{"compound": "gas-phase dissociative electron attachment e⁻ + ZrCl2(OEt) → ZrCl2 + OEt⁻", "method": "PBE0-D3(BJ)//ωB97X-D3(BJ)", "remark": "not checked against measurements", "thermodynamic energy threshold E_thr at 0 K [eV]": 3.62}
{"compound": "the gas-phase reaction B(nPr)3 → BH(nPr)2 + propene", "method": "ωB97M-V//PBE0-D3(BJ)", "remark": "not checked against measurements", "298 K reaction enthalpy [kJ mol⁻¹]": 123.6, "ΔG (298 K, 1 bar) [kJ mol⁻¹]": 69, "ΔG (500 K, 1 bar) [kJ mol⁻¹]": 30, "ΔG (700 K, 1 bar) [kJ mol⁻¹]": -9}
{"compound": "HfCp(NMe2)3 adsorbed on β-Si3N4(0001) with 6.0 OH and 6.0 NH per nm²", "system": "not dissociated, surface concentration 0.67E14 cm-2", "method": "ωB97M-V//r2SCAN+rVV10", "remark": "not checked against measurements; the surface is metastable, as it has a lower form; at best metastable, as a reacted form is lower in r2SCAN+rVV10", "adsorption energy E_ads (negative = exothermic) [eV]": -1.04}
{"compound": "formation of SiF(SiH₃)₂(OSiH₃) and H₂ from HF and SiH(SiH₃)₂(OSiH₃) in aqueous solution", "system": "1 M in pure H2O, no dissociation, no explicit solvent waters", "method": "DLPNO-CCSD(T)/CBS//B3LYP-D4 plus ωB97M-V/SMD solvation", "remark": "checked against only a few measurements; the continuum hydrates HF too weakly", "ΔG_rxn at 25 °C [kJ mol⁻¹]": -103.2}
{"compound": "amorphous InGaZnO4 (cooled at 270 K/ps)", "system": "O atom (bonded to 1 Ga and 2 Zn; to 1 Ga and 3 Zn without the defect; 3.12 Å from the defect) at an O vacancy holding one H (charge -1; as H on metal; the missing O was bonded to 2 In and 1 Ga; nearest metals Zn at 1.5 Å, In at 1.9 Å, Zn at 2.1 Å, Zn at 2.6 Å and Ga at 3.0 Å)", "method": "HSE06 on r2SCAN geometries", "remark": "such values missed their lab check; a learned potential made the glass; metals trap two of the electrons, and in HSE06 such forms are almost never as stable as charge +1; includes a lasting rearrangement of the glass; the sign means little, as η is near 1", "¹⁷O quadrupole coupling constant (C_Q) [MHz]": 3.83}
{"compound": "monoclinic ZrO2", "space_group": "P21/c", "system": "Cl on O's site next to a vacancy of O, in its lowest form at each charge", "method": "DFT-HSE06", "remark": "the supercell may bias an open shell's anisotropy; its two charges lie on unlike sites or axes; not checked against measurements", "ε(+3/+2) − E_VBM at ΔV/V = -1.5% (hydrostatic) [eV]": 3.765, "ε(+3/+2) − E_VBM at ΔV/V = +1.5% (hydrostatic) [eV]": 3.969, "ε(+3/+2) − E_VBM at +2% biaxial (001) strain [eV]": 3.833, "Fermi level above EV at which the stable charge state changes between +3 and +2, at -1% strain under uniaxial stress along [100] [eV]": 3.826, "Fermi level above EV at which the stable charge state changes between +3 and +2, at +1% strain under uniaxial stress along [100] [eV]": 3.912}
{"compound": "SiMe3(OEt) adsorbed on Mo(110), with half a layer of O in threefold hollows (2×1)", "system": "coverage 0.89 per nm², reacted: split into SiC3H9 (on O) and C2H5O (on Mo), 1 Si-O bond opened", "method": "r2SCAN+rVV10", "remark": "not checked against measurements; other products may be lower", "reactive chemisorption energy, gas-phase reference (negative = exothermic) [eV]": -2.11}
{"compound": "free-standing (100) slab of tetragonal (P42/nmc) HfO₂ with 8 cation layers", "system": "Miller indices referred to a 3.6 × 3.6 × 5.2 Å cell, 1 H₂O adsorbed per 37 Å² surface cell on each side", "method": "PBEsol on r2SCAN+rVV10 geometries", "remark": "the same calculation in r2SCAN+rVV10 missed its lab check; it may have no barrier to the lower form; rough, as the bare film leaves this phase; only metastable", "average adsorption energy E_ads per H₂O molecule, referenced to the clean slab (negative if favourable) [eV]": -1.303}
{"compound": "one He atom on free-standing monolayer h-BN with a four-atom hole (one N and its three neighbours) whose 6 rim atoms each carry one H", "system": "at the transition state for passing through", "method": "HSE06-D3(BJ) on r2SCAN+rVV10 geometries", "calculated E_LUMO − E_HOMO at Γ (74 sheet atoms per periodic cell) [eV]": 5.60}
{"compound": "gas-phase dissociation SnMe3(CH2tBu) → SnMe2(CH2tBu) + CH3", "method": "ωB97M-V//ωB97X-D3(BJ)", "remark": "not checked against measurements", "0 K bond dissociation energy [eV]": 2.98}
{"compound": "amorphous Ta₂O₅ with 4.7 OH/nm²", "system": "reaction O-[C5H13O2Si]* + Hf(NMe2)4 → O-Hf(NMe2)3* + [C5H13O2Si]NMe2 (Hf(NMe2)4 = tetrakis(dimethylamido)hafnium) at a full inhibitor layer of trimethoxy(propyl)silane (bound by Si(nPr)(OMe)3 + H* → SiC5H13O2* + CH4O; 1.6 per nm²), less one molecule per cell,, 1.27 nm² surface unit cell", "method": "ωB97M-V//r2SCAN+rVV10", "remark": "not checked against measurements; from a constrained structure, not a true saddle; one patch of a glass that a learned potential made; other bonds change too; the slab has a lower form", "ETS relative to the separated reactants [eV]": 0.18}
{"compound": "amorphous In-Ga-Zn oxide (In:Ga:Zn = 1:1:2)", "system": "O atom (bonded to 1 Ga and 2 Zn at 1.88 to 2.08 Å), defect-free, quenched sample 4", "method": "r2SCAN with semicore states", "remark": "such values missed their lab check; a learned potential made the glass", "¹⁷O quadrupole coupling constant (C_Q) [MHz]": 4.45}
{"compound": "gaseous ZnCl2(AsH3)", "method": "PBE0-D3(BJ)", "central-atom-to-ligand Zn-Cl distance [Å]": 2.112, "central-atom-to-ligand Zn-As distance [Å]": 2.647, "q(Zn) of the central atom, IAO [e]": 1.34, "Bader charge of the central Zn atom [e]": 1.06}
{"compound": "α-quartz SiO2(0001) with 9.7 geminal silanols per nm²", "system": "etch step (*O)2Si(OH)2 + HCl(g) → (*O)2SiCl(OH) + H2O(g) (HCl replacing OH), 1.44 nm² cell", "method": "ωB97M-V//r2SCAN+rVV10 with a CCSD(T) cluster correction", "remark": "not checked against measurements", "E_ads before reaction (negative = bound) [eV]": -0.18, "reaction energy from the separated reactants to the separated products [eV]": 0.52, "reaction energy before product desorption, relative to the separated reactants [eV]": 0.09, "desorption energy (E_des) of the gas-phase product [eV]": 0.43}
{"compound": "dissociation of an isolated TeH(CF₃) molecule into Te(CF₃) and H⁻ upon capture of a free electron", "method": "ωB97M-V//ωB97X-D3(BJ)", "remark": "not checked against measurements", "thermodynamic energy threshold E_thr at 0 K [eV]": 1.95}
{"compound": "Rh(111) with 4.0 Br per nm² on its terrace", "system": "etch step *RhBr + *Br → RhBr2(g) (the Rh is an adatom, and takes Br from the terrace), 0.99 nm² cell", "method": "RPBE//r2SCAN+rVV10", "remark": "not checked against measurements; another form of the site takes a further ligand with no barrier; its electronic state is in doubt; r2SCAN+rVV10's magnetism here may be an artefact", "E_rxn to the adsorbed product state [eV]": -0.35, "ΔEr to the lowest-energy adsorbed product found [eV]": -0.51}